{"formula": "Sc adatom on free-standing monolayer 2H-MoSe₂", "xc": "HSE", "remark": "the defect holds the carrier little better than the perfect sheet does; the same atoms are lower as another defect; such values missed their lab check", "acceptor level (0/1−) above Ev [eV]": 2.10, "acceptor level (0/1−) below Ec [eV]": -0.13, "vacuum-aligned ε(0/-1) [eV]": -3.62}
{"formula": "a-InGaZnO₄ functionalized with OH at 6.9 groups/nm²", "case": "N atom (in C10H31N5Ta; bonded to 2 C and Ta, and to Ga of the surface) of reacted Ta(NMe2)5 (turned into C10H31N5Ta (with H from the slab, on Ga and O)), adsorbed at a surface density of 0.86 × 10¹⁴ per cm²", "xc": "HSE06 ΔSCF on r2SCAN+rVV10 geometries", "remark": "not checked against measurements; one small patch, and a learned potential made the glass; the surface is metastable, as it has a lower form; other products may be lower", "ΔBE(N 1s) referenced to N with 2 C neighbors and one Ta neighbor in gaseous Ta(NMe2)5, 5-atom average [eV]": 0.60}
{"formula": "slab model of the orthorhombic Pca21 ZrO₂ (001) surface (free-standing, 6 cation layers)", "case": "P ∥ c, 1×2 lateral cell, 2 OH⁻ on the positive end and 2 H⁺ on the negative end, 1 Zr replaced by La and 1 O replaced by F per 53 Å² cell, dopants in the central layers", "xc": "r2SCAN on r2SCAN+rVV10 geometries", "remark": "not checked against measurements; includes a rearrangement of a face; sensitive to the arrangement of H; its sign can depend on which middle layer the dopants took", "dopant-induced shift in the vacuum-level step ΔE_vac (P+ surface minus P− surface) [eV]": -1.03}
{"formula": "AlN in the flat-layer P6_3/mmc-type hexagonal structure (planarity imposed), 8.33% of cation sites occupied by Y", "case": "wz (0001) in-plane lattice, ε∥ = +3%, 1 SQS, Al₄₄Y₄N₄₈", "xc": "GGA-PBEsol", "remark": "not checked against measurements", "total energy difference with respect to the wurtzite-phase film [meV per formula unit]": 172.4}
{"formula": "amorphous oxide of In and Ga in the atomic ratio 3:1", "case": "O atom (bonded to 4 In at 2.14 to 2.33 Å), non-defective cell, melt-quench realization 8", "xc": "r²SCAN", "remark": "such values missed their lab check; a learned potential made the glass", "C_Q(¹⁷O) [MHz]": 1.22, "asymmetry parameter η of the electric field gradient tensor": 0.66}
{"formula": "Zr migration along the Σ5 (210)[001] symmetric tilt grain boundary in fcc Cu", "xc": "GGA-PBEsol", "remark": "the same calculation in r2SCAN missed its lab check", "E_segr vs the solute in its ground-state site in bulk Cu (<0 = bound) [eV]": -1.50}
{"formula": "gas-phase abstraction Rh(C2H4)2(acac) + Cl → Rh(CH3C(O)CHC(CH2)O)(C2H4)2 + HCl", "case": "acac: acetylacetonate", "xc": "ωB97X-D3(BJ)", "Hirshfeld atomic charge of rhodium in product 1 [e]": 0.36, "Cl-H distance (new bond, second product) [Å]": 1.28, "MBO(Cl–H) for the new bond in the second product": 0.99, "Hirshfeld charge at the Cl center of the second product [e]": -0.13}
{"formula": "pristine C54 TiSi₂(001)", "case": "Si atom (bonded to 3 H and N, and to Ti of the surface) of intact adsorbed SiH3(NiPr2), adsorbed at a surface density of 0.64 × 10¹⁴ per cm²", "xc": "PBEsol ΔSCF on r2SCAN+rVV10 geometries", "remark": "its lab check passed, but had no case like this; the thin slab distorts; the surface is metastable, as it has a lower form; a bond of the surface opens", "Si 2p3/2 core-level binding energy (CLBE, Fermi-level reference, aligned to one measured peak) [eV]": 100.28, "Si 2p3/2 binding energy shift relative to the substrate peak [eV]": 1.12}
{"formula": "reaction Ni(CH2CHCH2)(Cp)* → Ni(CH2CHCH)(Cp)* + H* on Ni/Si-terminated NiSi(111) precovered with 4.3 I per nm²", "case": "supercell area of 1.16 nm²", "xc": "optB88-vdW//rev-vdW-DF2", "remark": "the same calculation in rev-vdW-DF2 missed its lab check on clean surfaces' barriers; the layer rearranges into a higher form than its reference, and a lower one may exist; the clean surface was searched harder than the layer; it binds differently on the clean surface", "transition-state destabilization relative to the clean surface, both energies referenced to the gas (positive = less stable) [eV]": 0.68}
{"formula": "monoclinic ZrO2", "sg": "P21/c", "case": "Ga on Zr's site next to Si on Zr's site, charge 0, spin 1/2, about C1 symmetry, nucleus: Ga with 6 O at 1.92 to 2.10 Å, part of the defect, 4.93 Å from the atom with the most spin", "xc": "PBEsol on HSE06 geometries", "remark": "a lower, rearranged state exists; the isotropic part lacks core polarization", "gallium-69 contact hyperfine constant [MHz]": 1.45, "axial hyperfine coupling constant b of ⁶⁹Ga (with A∥ = a + 2b) [MHz]": 0.26}
{"formula": "reaction Si₃H₈* → SiH₃SiH₂* + SiH₃* on the Co/Si termination of CoSi(100) precovered by CH₂CHCH₂ at 3.4 per nm²", "case": "supercell area of 1.17 nm²", "xc": "r2SCAN+rVV10//rev-vdW-DF2", "remark": "the same calculation in rev-vdW-DF2 missed its lab check on clean surfaces' barriers; the layer rearranges into a higher form than its reference, and a lower one may exist; the barrier may be far too high, as the path may not begin at the reactant's lowest pose; a lower path, on which other bonds change too, may exist; the slab's lower magnetic state isn't used", "Ea,rev (from separately adsorbed products) [eV]": 3.35}
{"formula": "Cl–H bond cleavage in adsorbed HCl, leaving Cl* and H*, on NiAl(100) with Al termination", "xc": "r2SCAN+rVV10//rev-vdW-DF2", "remark": "the same calculation in rev-vdW-DF2 missed its lab check; probably too high; no saddle, as the path falls straight to the products; a reactant or product has no intact minimum", "highest energy on the proposed pathway, relative to the vapor-phase reactant [eV]": -0.56}
{"formula": "an O vacancy near the interface of amorphous Y2O3 on amorphous SiO2", "case": "1.7 Å into the amorphous Y2O3 from interface 1, at a site bonded to 4 Y", "xc": "TASK", "remark": "one site in one model; not converged with the cell's size; a lower structure may be missing; the same calculation in HSE06 missed its lab check", "Et − Ev (+2/0), a-Y₂O₃ [eV]": 3.72}
{"formula": "one N2 molecule on free-standing monolayer 1H-MoS2 with two S vacancies, one in each face and as close as they can be", "case": "at the transition state for passing through", "xc": "HSE06-D3(BJ) on r2SCAN+rVV10 geometries", "remark": "the gas bonds to the opening on its way, and may stay there; the molecule can also react with the sheet", "calculated Eg at Γ (79-atom periodic sheet) [eV]": 1.04}
{"formula": "amorphous oxide of Ga and Zn in the atomic ratio 1:2", "case": "O atom (bonded to 1 Ga and 3 Zn; 3.61 Å from the defect) at interstitial H (charge -1; as a hydroxyl; nearest metals Zn at 2.4 Å, Ga at 2.6 Å, Zn at 2.6 Å, Ga at 2.6 Å and Zn at 3.0 Å)", "xc": "HSE06 on r2SCAN geometries", "remark": "such values missed their lab check; a learned potential made the glass; metals trap two of the electrons, and in HSE06 such forms are almost never as stable as charge +1", "C_Q(¹⁷O) [MHz]": -3.55}
{"formula": "gas-phase oxidative-addition pathway from RuCl₄ + H₂O to RuH(OH)Cl₄", "xc": "ωB97M-V//ωB97X-D3(BJ) (ωB97X-V for some structures)", "remark": "this method missed its lab check on transition metals' reaction enthalpies; a ground state's spin is unsure; a structure keeps a stray imaginary mode; spin-contaminated; a species has a lower, rearranged form; the path may end in a higher isomer of the product", "enthalpy change from reactants to products at 298 K [kJ/mol]": 276.9, "ΔG_rxn (100 °C, 1 bar) [kJ/mol]": 315.7, "ΔG_rxn (200 °C, 1 bar) [kJ/mol]": 326.1, "ΔG_rxn (300 °C, 1 bar) [kJ/mol]": 336.3, "ΔG_rxn (400 °C, 1 bar) [kJ/mol]": 346.3}